Computed values

At the r²SCAN ΔSCF on HSE06 geometries level, an As atom (bonded to 1 O at 2.00 Å, 1 Ga at 2.51 Å and 1 In at 2.70 Å; bonded to the added O; 1.1 Å into the In0.5Ga0.5As from the interface) at an As dangling bond (backed by one Al, one Ga and one In) with added OH (charge 0; 0.6 Å into the In0.5Ga0.5As from the interface) in a stack of Al2O3 on As-terminated In0.5Ga0.5As(001) (remark: atoms' shifts narrowly missed their lab check; one small model of the interface; the alloy is an ordered stand-in) shows a core-level As 3d binding-energy shift (relative to the same atom without the defect) of 0.22 eV.